formula; symmetry; system; functional; result
Ti2TaMo3; P4mm; -; DFT-PBEsol; "mean density of states in a window of roughly ±0.2 eV centred on E_F 1.127 states/eV per atom; unscreened plasma energy averaged over polarisation directions 5.661 eV; in-plane Drude plasma frequency 6.421 eV; c-axis Drude plasma frequency 3.697 eV; orientationally averaged ρλ figure of merit 6.883 10⁻¹⁶ Ω m²; ρ_0λ within the basal plane 5.394 10⁻¹⁶ Ω m²"
Ni2SnSb; #187; +2.4% biaxial strain in the (0001) plane; DFT (LDA); "mean density of states in a window of roughly ±0.2 eV centred on E_F 0.511 states/eV per atom; average band velocity magnitude at E_F 6.490 10⁵ m/s"
W7Ge; #200; on the lattice of V7Ge; DFT (LDA); mean density of states in a window of roughly ±0.2 eV centred on E_F 0.545 states/eV per atom
Ag2CuSiTe4; #121; -; DFT-HSE06; mean density of states in a window of roughly ±0.2 eV centred on E_F 0.431 states/eV per atom
B1 InN; -; -; MS-B86bl; mean density of states in a window of roughly ±0.2 eV centred on E_F 0.033 states/eV per atom
In2Ga2N3As; #25; on the lattice of In2Al2N3As; DFT-PBEsol; mean density of states in a window of roughly ±0.2 eV centred on E_F 0.114 states/eV per atom
ZrAgNi4; #216; -; DFT-HSE06; mean density of states in a window of roughly ±0.2 eV centred on E_F 0.403 states/eV per atom
RhCu2In; #119; on the lattice of RhZn2In; DFT (LDA); "mean density of states in a window of roughly ±0.2 eV centred on E_F 0.485 states/eV per atom; average band velocity magnitude at E_F 5.740 10⁵ m/s"